1. RbCrSe2 [R-3m], (11-20)-oriented surface, 3.8 Å thick film: GGA-PBEsol largest on-site spin moment 2.864 Bohr magnetons
2. CsGdZnTe3 [Cmcm]: r²SCAN largest on-site spin moment 7.045 Bohr magnetons
3. YMnAu4 [P4/mmm], (110)-oriented surface, 5.0 Å thick film: r²SCAN largest on-site spin moment 4.505 Bohr magnetons
4. CaMnSi2O6 [C2/c]: GGA-PBEsol (remark: not the ground state) largest on-site spin moment 4.253 Bohr magnetons
5. CdMnBr4 [R-3m]: r2SCAN+rVV10 largest on-site spin moment 4.527 Bohr magnetons
6. Cs2IrOCl5 [Cmcm]: GGA-PBEsol largest on-site spin moment 0.782 Bohr magnetons
7. Heusler ZrCo2Al, (110)-oriented surface, 4.2 Å thick film: HSE12s largest on-site spin moment 1.845 Bohr magnetons
8. AgNiO2, (100) thin film, thickness t ≈ 10 Å (ordered-cell indices), Se substitution at the outermost O sites: HSE (remark: doubtful: the k-mesh, or the interpolation on it, may be too coarse) largest on-site spin moment 1.380 Bohr magnetons
9. LaCrSe3 [Pnma], (010)-oriented surface, 7.9 Å thick film: SOGGA largest on-site spin moment 2.891 Bohr magnetons
10. V2O3F3 [P1]: GGA-PBEsol largest on-site spin moment 0.432 Bohr magnetons
11. SiO2 [P1], niobium substituting for silicon (site 2 of 4), 12.5% Nb doping: DFT-LDA (remark: doubtful: differences from other cells or methods may come from unequal k-meshes, smearings or other settings) largest on-site spin moment 0.727 Bohr magnetons
12. URh2Ge2 [P4/nmm], (100) surface, 6.2 Å film: PBEsol+SOC (remark: not the ground state; doubtful: the cell's symmetry or starting geometry may have kept it from a lower structure) largest on-site spin moment 1.977 Bohr magnetons